Simulation summary

Calculations on a Zn atom (bonded to 4 O; 3.43 Å from the defect) at interstitial H (charge -1; as a hydroxyl; nearest metals Zn at 2.5 Å, Zn at 2.7 Å, In at 2.8 Å, Zn at 2.8 Å and In at 3.1 Å) in In-Zn-O in the amorphous phase (In:Zn at. ratio 1:2) with LAK on r2SCAN geometries (remark: such values missed their lab check; a learned potential made the glass; it may ionize in a larger cell; metals trap two of the electrons, and in HSE06 such forms are almost never as stable as charge +1; includes a lasting rearrangement of the glass) yield a ⁶⁷Zn quadrupolar coupling constant C_Q of 21.8 MHz.
With HSE06 on r2SCAN geometries, we obtain for a Zn atom (bonded to 4 O; 3.45 Å from the defect) at an O vacancy (charge +2; the missing O was bonded to 4 Zn; nearest metals Zn at 2.2 Å, Zn at 2.2 Å, Zn at 2.3 Å, Zn at 2.6 Å and In at 2.9 Å) in In-Zn-O in the amorphous phase (In:Zn at. ratio 1:5) (remark: such values missed their lab check; a learned potential made the glass) a ⁶⁷Zn quadrupolar coupling constant C_Q of 12.1 MHz.
With LAK on r2SCAN geometries, we obtain for a Zn atom (bonded to 4 O at 1.95 to 2.05 Å) (the higher in coupling of 2 such) in Ga-Zn-O in the amorphous phase (Ga:Zn at. ratio 1:1) (pristine, quenched model 5) (remark: such values missed their lab check; a learned potential made the glass) a ⁶⁷Zn quadrupolar coupling constant C_Q of 14.9 MHz.
With HSE06 on r2SCAN geometries, we obtain for a Zn atom (bonded to 4 O; 3.03 Å from the defect) at interstitial H (charge +1; as a hydroxyl; nearest metals Zn at 2.3 Å, Ga at 2.4 Å, Ga at 2.9 Å, Zn at 3.0 Å and Ga at 3.1 Å) in Ga-Zn-O in the amorphous phase (Ga:Zn at. ratio 2:1) (remark: such values missed their lab check; a learned potential made the glass; includes a lasting rearrangement of the glass) a ⁶⁷Zn quadrupolar coupling constant C_Q of -26.6 MHz.
With HSE06 on r2SCAN geometries, we obtain for a Zn atom (bonded to 4 O; to 5 O without the defect; 2.21 Å from the defect) at an O vacancy (charge +2; the missing O was bonded to 3 In and 1 Zn; nearest metals In at 2.0 Å, Zn at 2.2 Å, In at 2.4 Å, In at 2.5 Å and In at 3.5 Å) in In-Zn-O in the amorphous phase (In:Zn at. ratio 1:1) (remark: such values missed their lab check; a learned potential made the glass) a ⁶⁷Zn quadrupolar coupling constant C_Q of 21.1 MHz.
Calculations on a Zn atom (bonded to 5 O; 2.56 Å from the defect) at an O vacancy with one H 2.1 Å away (charge -1; as H on metal; the missing O was bonded to 1 Ga and 2 Zn; the metals nearest to the vacant site are Ga at 1.5 Å, Zn at 1.6 Å, Zn at 1.9 Å, Ga at 3.3 Å and Zn at 3.4 Å) in amorphous mixed oxide of indium, gallium and zinc in the atomic proportions 1:1:4 with LAK on r2SCAN geometries (remark: such values missed their lab check; a learned potential made the glass; it may ionize in a larger cell; metals trap two of the electrons, and in HSE06 such forms are almost never as stable as charge +1) yield a ⁶⁷Zn quadrupolar coupling constant C_Q of 20.0 MHz.
Calculations on a Zn atom (bonded to 4 O at 1.88 to 2.11 Å) in amorphous mixed oxide of indium, gallium and zinc in the atomic proportions 1:2:1 (pristine, quenched model 8) with LAK on r2SCAN geometries (remark: such values missed their lab check; a learned potential made the glass; the sign means little, as η is near 1) yield a ⁶⁷Zn quadrupolar coupling constant C_Q of 24.1 MHz.
Calculations on a Zn atom (bonded to 4 O; 3.45 Å from the defect) at an O vacancy holding one H (charge +1; as H on metal; the missing O was bonded to 4 Zn; nearest metals Zn at 1.9 Å, Zn at 2.0 Å, Zn at 2.1 Å, Zn at 2.7 Å and Zn at 3.4 Å) in In-Zn-O in the amorphous phase (In:Zn at. ratio 1:3) with HSE06 on r2SCAN geometries (remark: such values missed their lab check; a learned potential made the glass) yield a ⁶⁷Zn quadrupolar coupling constant C_Q of 19.7 MHz.
Calculations on a Zn atom (with a share of the trapped electrons; neighbours O at 1.92 and 2.15 Å; nearest metal Zn at 2.45 Å; 2.73 Å from the defect) at interstitial H (charge -1; as a hydroxyl; nearest metals Ga at 2.4 Å, Zn at 2.6 Å, Zn at 2.7 Å, Zn at 2.8 Å and Zn at 2.8 Å) in Ga-Zn-O in the amorphous phase (Ga:Zn at. ratio 1:5) with DFT (r2SCAN) (remark: such values missed their lab check; a learned potential made the glass; metals trap two of the electrons, and in HSE06 such forms are almost never as stable as charge +1; includes a lasting rearrangement of the glass; the sign means little, as η is near 1) yield a ⁶⁷Zn quadrupolar coupling constant C_Q of -38.2 MHz and an EFG asymmetry parameter η of 0.97.
Calculations on a Zn atom (bonded to 4 O; to 5 O without the defect; 2.37 Å from the defect) at an O vacancy holding one H (charge -1; as H on metal; the missing O was bonded to 2 In and 2 Zn; nearest metals In at 1.7 Å, Zn at 1.9 Å, In at 2.1 Å, Zn at 2.4 Å and Ga at 3.4 Å) in melt-quenched amorphous InGaZnO4 (quench rate 3 K/ps) with LAK on r2SCAN geometries (remark: such values missed their lab check; a learned potential made the glass; it may ionize in a larger cell; metals trap two of the electrons, and in HSE06 such forms are almost never as stable as charge +1) yield a ⁶⁷Zn quadrupolar coupling constant C_Q of 24.6 MHz.
With DFT (r2SCAN), we obtain for a Zn atom (bonded to 5 O; to 4 O without the defect; 2.37 Å from the defect) at interstitial H (charge +1; as a hydroxyl; nearest metals Zn at 2.4 Å, Zn at 2.4 Å, Zn at 2.4 Å, Ga at 2.6 Å and Zn at 2.8 Å) in Ga-Zn-O in the amorphous phase (Ga:Zn at. ratio 1:2) (remark: such values missed their lab check; a learned potential made the glass; includes a lasting rearrangement of the glass) a ⁶⁷Zn quadrupolar coupling constant C_Q of 7.4 MHz and an EFG asymmetry parameter η of 0.87.
With DFT (r2SCAN), we obtain for a Zn atom (bonded to 4 O and 1 H; to 4 O without the defect; 1.80 Å from the defect) at two interstitial H from a split H2 (charge 0; as one H on metal and a hydroxyl; the metals nearest to either H are Zn at 1.7 Å, Zn at 1.8 Å, Zn at 2.2 Å, In at 2.6 Å and In at 2.8 Å) in amorphous In-Ga-Zn oxide (In:Ga:Zn = 2:1:3) (remark: such values missed their lab check; a learned potential made the glass) a ⁶⁷Zn quadrupolar coupling constant C_Q of -5.0 MHz and an EFG asymmetry parameter η of 0.68.
With HSE06 on r2SCAN geometries, we obtain for a Zn atom (bonded to 4 O; 3.09 Å from the defect) at an O vacancy holding one H (charge +1; as H on metal; the missing O was bonded to 3 In; nearest metals In at 2.1 Å, In at 2.2 Å, In at 2.5 Å, Zn at 3.1 Å and Zn at 3.1 Å) in In-Zn-O in the amorphous phase (In:Zn at. ratio 2:1) (remark: such values missed their lab check; a learned potential made the glass) a ⁶⁷Zn quadrupolar coupling constant C_Q of 26.3 MHz.
Calculations on a Zn atom (bonded to 4 O at 1.93 to 2.09 Å) in amorphous In-Ga-Zn oxide (In:Ga:Zn = 1:3:6) (defect-free, quenched sample 5) with r2SCAN with semicore states (remark: such values missed their lab check; a learned potential made the glass) yield a ⁶⁷Zn quadrupolar coupling constant C_Q of 13.8 MHz.
Calculations on a Zn atom (bonded to 4 O; 3.74 Å from the defect) at interstitial H (charge -1; as a hydroxyl; nearest metals Ga at 2.3 Å, Zn at 2.4 Å, Zn at 2.7 Å, In at 2.8 Å and Ga at 2.8 Å) in amorphous mixed oxide of indium, gallium and zinc in the atomic proportions 1:3:2 with DFT (r2SCAN) (remark: such values missed their lab check; a learned potential made the glass; metals trap two of the electrons, and in HSE06 such forms are almost never as stable as charge +1; includes a lasting rearrangement of the glass; the sign means little, as η is near 1) yield a ⁶⁷Zn quadrupolar coupling constant C_Q of 19.5 MHz and an EFG asymmetry parameter η of 0.90.
With LAK on r2SCAN geometries, we obtain for a Zn atom (bonded to 4 O; 2.57 Å from the defect) at interstitial H (charge -1; as a hydroxyl; nearest metals Zn at 2.5 Å, Zn at 2.6 Å, In at 2.7 Å, In at 2.7 Å and In at 2.8 Å) in amorphous In-Zn oxide (In:Zn = 5:1) (remark: such values missed their lab check; a learned potential made the glass; it may ionize in a larger cell; metals trap two of the electrons, and in HSE06 such forms are almost never as stable as charge +1) a ⁶⁷Zn quadrupolar coupling constant C_Q of 19.4 MHz.
Calculations on a Zn atom (bonded to 4 O; 3.77 Å from the defect) at an O vacancy (charge 0; the missing O was bonded to 2 In and 1 Ga; nearest metals In at 1.6 Å, Ga at 1.7 Å, In at 2.4 Å, Zn at 3.3 Å and In at 3.6 Å) in amorphous In-Ga-Zn oxide (In:Ga:Zn = 5:1:6) with LAK on r2SCAN geometries (remark: such values missed their lab check; a learned potential made the glass; it may ionize in a larger cell) yield a ⁶⁷Zn quadrupolar coupling constant C_Q of -22.6 MHz.
With DFT (r2SCAN), we obtain for a Zn atom (bonded to 5 O; to 4 O without the defect; 2.47 Å from the defect) at interstitial H (charge -1; as a hydroxyl; nearest metals Zn at 2.5 Å, Ga at 2.5 Å, Zn at 2.6 Å, Ga at 2.8 Å and Ga at 3.0 Å) in Ga-Zn-O in the amorphous phase (Ga:Zn at. ratio 5:1) (remark: such values missed their lab check; a learned potential made the glass; metals trap two of the electrons) a ⁶⁷Zn quadrupolar coupling constant C_Q of 20.1 MHz and an EFG asymmetry parameter η of 0.62.
With DFT (r2SCAN), we obtain for a Zn atom (bonded to 4 O; 3.46 Å from the defect) at interstitial H (charge -1; as H on metal; nearest metals Ga at 1.6 Å, Ga at 2.9 Å, In at 3.0 Å, Zn at 3.5 Å and Ga at 3.5 Å) in amorphous mixed oxide of indium, gallium and zinc in the atomic proportions 3:2:1 (remark: such values missed their lab check; a learned potential made the glass; usually not the lowest form at this charge) a ⁶⁷Zn quadrupolar coupling constant C_Q of 33.0 MHz and an EFG asymmetry parameter η of 0.45.